Task: estimate the r²SCAN + spin-orbit coupling result for p-type carriers in SrAl₂O₄ (#40).
Answer: absolute Seebeck coefficient S(T = 600 K) at doping level N = 1e+18 cm⁻³ 789 μV/K, absolute Seebeck coefficient S(T = 600 K) at doping level N = 1e+19 cm⁻³ 590 μV/K, absolute Seebeck coefficient S(T = 600 K) at doping level N = 1e+20 cm⁻³ 393 μV/K and absolute Seebeck coefficient S(T = 600 K) at doping level N = 1e+21 cm⁻³ 198 μV/K

Q: What does HSE06 + spin-orbit coupling give for electrons in Sr2CrO5 (C2/m) (remark: The electrons are so heavy that they may hop rather than move in bands, which the calculation assumes)?
A: The absolute Seebeck coefficient S(T = 600 K) at doping level N = 1e+18 cm⁻³ is -847 μV/K, the absolute Seebeck coefficient S(T = 600 K) at doping level N = 1e+19 cm⁻³ is -648 μV/K, the absolute Seebeck coefficient S(T = 600 K) at doping level N = 1e+20 cm⁻³ is -450 μV/K and the absolute Seebeck coefficient S(T = 600 K) at doping level N = 1e+21 cm⁻³ is -252 μV/K.

Task: estimate the r²SCAN + spin-orbit coupling result for n-type carriers in RbCu₂Br₃ (#63).
Answer: absolute Seebeck coefficient S(T = 600 K) at doping level N = 1e+18 cm⁻³ -442 μV/K, absolute Seebeck coefficient S(T = 600 K) at doping level N = 1e+19 cm⁻³ -249 μV/K and absolute Seebeck coefficient S(T = 600 K) at doping level N = 1e+20 cm⁻³ -91 μV/K

Task: estimate the r²SCAN + spin-orbit coupling result for p-type carriers in Ag₃AsSe₄ (#121) (remark: The undoped crystal's own electrons and holes change the coefficient by 10 μV/K or more up to 10¹⁹ per cm³ at 300 K, up to 10²⁰ at 600 K and up to 10²⁰ at 900 K, and the second set's often at heavier doping and lower temperature too. Those values, of which some even have their sign reversed, hang on the gap, and on giving electrons and holes the same relaxation time. r2SCAN usually makes a gap too narrow. HSE06 gives these bands a gap of 0.56 eV).
Answer: absolute Seebeck coefficient S(T = 600 K) at doping level N = 1e+18 cm⁻³ -48 μV/K, absolute Seebeck coefficient S(T = 600 K) at doping level N = 1e+19 cm⁻³ 43 μV/K, absolute Seebeck coefficient S(T = 600 K) at doping level N = 1e+20 cm⁻³ 274 μV/K and absolute Seebeck coefficient S(T = 600 K) at doping level N = 1e+21 cm⁻³ 152 μV/K

Q: What does HSE06 + spin-orbit coupling give for p-type carriers in β-Ag₂CdI₄ (#121)?
A: The absolute Seebeck coefficient S(T = 600 K) at doping level N = 1e+18 cm⁻³ is 623 μV/K, the absolute Seebeck coefficient S(T = 600 K) at doping level N = 1e+19 cm⁻³ is 426 μV/K, the absolute Seebeck coefficient S(T = 600 K) at doping level N = 1e+20 cm⁻³ is 238 μV/K and the absolute Seebeck coefficient S(T = 600 K) at doping level N = 1e+21 cm⁻³ is 89 μV/K.

Q: What does r²SCAN + spin-orbit coupling give for electrons in BiMgTeO6 (P-31c) (remark: The undoped crystal's own electrons and holes change the coefficient by 10 μV/K or more up to 10²¹ per cm³ at 300 K, up to 10²¹ at 600 K and up to 10²¹ at 900 K, and the second set's often at heavier doping and lower temperature too. Those values, of which some even have their sign reversed, hang on the overlap, and on giving electrons and holes the same relaxation time. r2SCAN can close a real gap. HSE06 gives these bands no gap)?
A: The absolute Seebeck coefficient S(T = 600 K) at doping level N = 1e+18 cm⁻³ is 6 μV/K, the absolute Seebeck coefficient S(T = 600 K) at doping level N = 1e+19 cm⁻³ is 6 μV/K, the absolute Seebeck coefficient S(T = 600 K) at doping level N = 1e+20 cm⁻³ is 5 μV/K and the absolute Seebeck coefficient S(T = 600 K) at doping level N = 1e+21 cm⁻³ is -3 μV/K.

Q: What does r²SCAN + spin-orbit coupling give for electrons in pyrite-type SnO2 (Pa-3)?
A: The absolute Seebeck coefficient S(T = 600 K) at doping level N = 1e+18 cm⁻³ is -364 μV/K, the absolute Seebeck coefficient S(T = 600 K) at doping level N = 1e+19 cm⁻³ is -178 μV/K and the absolute Seebeck coefficient S(T = 600 K) at doping level N = 1e+20 cm⁻³ is -55 μV/K.

Q: What does r²SCAN + spin-orbit coupling give for electrons in CdC5ONH5Cl2 (C2/c)?
A: The absolute Seebeck coefficient S(T = 600 K) at doping level N = 1e+18 cm⁻³ is -738 μV/K, the absolute Seebeck coefficient S(T = 600 K) at doping level N = 1e+19 cm⁻³ is -539 μV/K, the absolute Seebeck coefficient S(T = 600 K) at doping level N = 1e+20 cm⁻³ is -340 μV/K and the absolute Seebeck coefficient S(T = 600 K) at doping level N = 1e+21 cm⁻³ is -134 μV/K.